DFT results

## ordered NbSe0.75S1.25, sheet
PBE results
remark: doubtful
density of states N(E) averaged over approximately E_F ± 0.4 eV: 0.672 states/eV per atom

## WNbS2Se2 [P3m1, #156], neutral Li(i), 24-atom host supercell
optB86b-vdW results
remark: doubtful
density of states N(E) averaged over approximately E_F ± 0.4 eV: 0.302 states/eV per atom

## ThFe2 [Fd-3m, #227], Hf(Th), 25% Hf-doped
rSCAN results
density of states N(E) averaged over approximately E_F ± 0.4 eV: 1.068 states/eV per atom
electron spin polarization in an energy window around E_F: -27.54 %
total spin moment m_s of the cell: 14.73 Bohr magnetons
largest on-site spin moment: 2.403 Bohr magnetons

## ordered Hf0.5Ti0.5W2 [F-43m, #216], neutral Va(Ti), 24-atom host supercell
AM05 results
density of states N(E) averaged over approximately E_F ± 0.4 eV: 0.743 states/eV per atom

## IrPtSi2 [P21/m], Sb substituting for Si (6-fold site), 1 in 16
r2SCAN results
density of states N(E) averaged over approximately E_F ± 0.4 eV: 0.155 states/eV per atom

## fluorite-type Al2Cu [Fm-3m], Sn substituting for Al, 1 in 16
PBEsol results
density of states N(E) averaged over approximately E_F ± 0.4 eV: 0.277 states/eV per atom

## ordered Na0.5Li0.5ScTe2 [P4/mmm, #123]
PBE results
remark: doubtful: the average over energy may be far from the value at the Fermi level itself, and can even change the other way
density of states N(E) averaged over approximately E_F ± 0.4 eV: 0.224 states/eV per atom

## PbSnZnSe3 [P3m1, #156], neutral Va(Se) (next to 3 Pb and 3 Sn), 24-atom host supercell
rev-vdW-DF2 results
density of states N(E) averaged over approximately E_F ± 0.4 eV: 0.195 states/eV per atom

## MoAlB MAB phase, W(Mo), 5.56% W-doped
PBEsol results
density of states N(E) averaged over approximately E_F ± 0.4 eV: 0.223 states/eV per atom

## InH2F [P4/mmm, #123], S(F), substituted fraction x = 1/8
PBEsol results
density of states N(E) averaged over approximately E_F ± 0.4 eV: 0.108 states/eV per atom

## ordered Au2PbP1.5Sb0.5 [Cm, #8]
TPSS results
density of states N(E) averaged over approximately E_F ± 0.4 eV: 0.336 states/eV per atom

## eta-Hf3N2 [R-3m], Nb substituting for Hf (3-fold site), 1 in 21
PBE results
density of states N(E) averaged over approximately E_F ± 0.4 eV: 0.353 states/eV per atom

## ordered WGe0.75Si1.25 [Amm2, #38], neutral Va(W) (next to 6 Ge and 4 Si), 24-atom host supercell
BLYP results
density of states N(E) averaged over approximately E_F ± 0.4 eV: 0.236 states/eV per atom

## MoSi5C6 [Cm], B substituting for C (site 6 of 6), 1 in 18
PBEsol results
density of states N(E) averaged over approximately E_F ± 0.4 eV: 0.218 states/eV per atom

## Sn2CSi [P3m1, #156], N(C), 25% N-doped
optB88-vdW results
density of states N(E) averaged over approximately E_F ± 0.4 eV: 0.244 states/eV per atom

## Mg6CuSn [Amm2, #38], In(Mg) (site 1 of 4), 16.7% In-doped
r2SCAN results
density of states N(E) averaged over approximately E_F ± 0.4 eV: 0.355 states/eV per atom

## NbWS3Se [P3m1, #156], neutral Va(S) (site 3 of 3), 24-atom host supercell
PBE results
remark: doubtful
density of states N(E) averaged over approximately E_F ± 0.4 eV: 0.426 states/eV per atom

## TiTaAl6 [Cmmm]
rSCAN results
density of states N(E) averaged over approximately E_F ± 0.4 eV: 0.300 states/eV per atom

## Ti3MoN2 [Imm2, #44], neutral B(i), 30-atom supercell at -3% (001) epitaxial strain, {001} in tetragonal indexing
r2SCAN results
density of states N(E) averaged over approximately E_F ± 0.4 eV: 0.558 states/eV per atom

## Si11C [Cm, #8]
GFN1-xTB (tight binding) results
density of states N(E) averaged over approximately E_F ± 0.4 eV: 0.109 states/eV per atom

## Ga4Al2N4SbP [Cm, #8]
LDA results
remark: doubtful
density of states N(E) averaged over approximately E_F ± 0.4 eV: 0.119 states/eV per atom

## Si2GeC [P1, #1]
PW91 results
density of states N(E) averaged over approximately E_F ± 0.4 eV: 0.088 states/eV per atom

## Hf2Ta3C5 [R-3m, #166]
rev-vdW-DF2 results
density of states N(E) averaged over approximately E_F ± 0.4 eV: 0.264 states/eV per atom

## BeZnTa6Ga2 [Amm2, #38]
WC results
density of states N(E) averaged over approximately E_F ± 0.4 eV: 0.514 states/eV per atom